Computed values

r²SCAN predicts that Y migration by the vacancy mechanism in Os in P63/mmc (on Os's site, paired with a vacancy of Os) (remark: not checked against measurements) has a migration energy in the (001) plane of 3.10 eV, an upper bound on the 3D migration barrier of 3.27 eV, an energy of the highest solute–vacancy exchange transition state above the lowest-energy solute–vacancy pair of 0.82 eV and a binding energy of the solute–vacancy pair (positive values mean binding) of 0.98 eV. PBEsol on r2SCAN geometries predicts that Ag(i) diffusion in TaB2 in P6/mmm (remark: not checked against measurements) has a migration energy in the (001) plane of 3.78 eV, an upper bound on the 3D migration barrier of 4.38 eV, a formation energy of the highest transition state for Ag migration, referenced to bulk Ag of 13.22 eV, an energy of the true interstitial relative to the lowest-energy configuration, in which it occupies a host site of 4.27 eV and an interstitial migration energy Em along a path that never takes a substitutional site of 0.13 eV.